Computed values

With HSE06 at r2SCAN's lattice, we obtain for Si_i in beta-silicon carbide (3C polytype, charge +2, Td symmetry, atom: the defect's Si, with 4 C and 6 Si as neighbours) (remark: the ground state's spin is unsure; another spin is lower in r2SCAN) a highest single-atom vibrational wavenumber with all other atoms frozen of 531 cm^-1. With r2SCAN meta-GGA, we obtain for the C_O–Ta_Hf complex in polar orthorhombic hafnium dioxide (No. 29) (charge +3, at a 3-fold site of O, C1 symmetry, atom: the defect's C, with 2 O, 1 Ta and 1 Hf as neighbours) a highest single-atom vibrational wavenumber with all other atoms frozen of 905 cm^-1, an Einstein-oscillator wavenumber ν̃_E for one atom vibrating along its second-stiffest axis in an otherwise rigid lattice of 612 cm^-1 and a lowest vibrational wavenumber from the single-atom partial Hessian (all other atoms frozen) of 536 cm^-1. With RPBE at r2SCAN's lattice, we obtain for the Ge_Si–Li_i complex in diamond cubic silicon (No. 227) (charge +1, C3v symmetry, atom: the defect's Li, with 1 Ge and 9 Si as neighbours) an ω_E (stiffest axis, all other atoms clamped, 64-site cell, 1 k-point) of 402 cm^-1. Calculations on Mg_Zr in m-zirconium oxide (charge 0, C1 symmetry, atom: the defect's O, with 1 O, 2 Zr and 1 Mg as neighbours) with r2SCAN meta-GGA yield a highest single-atom vibrational wavenumber with all other atoms frozen of 640 cm^-1, an Einstein-oscillator wavenumber ν̃_E for one atom vibrating along its second-stiffest axis in an otherwise rigid lattice of 512 cm^-1 and a lowest vibrational wavenumber from the single-atom partial Hessian (all other atoms frozen) of 285 cm^-1. Calculations on the N_O–Si_Y complex in cubic yttrium(III) oxide (No. 206) (charge +3, C1 symmetry, atom: the defect's Si, with 3 O and 1 N as neighbours) with r2SCAN meta-GGA yield a highest single-atom vibrational wavenumber with all other atoms frozen of 670 cm^-1, an Einstein-oscillator wavenumber ν̃_E for one atom vibrating along its second-stiffest axis in an otherwise rigid lattice of 614 cm^-1 and a lowest vibrational wavenumber from the single-atom partial Hessian (all other atoms frozen) of 543 cm^-1.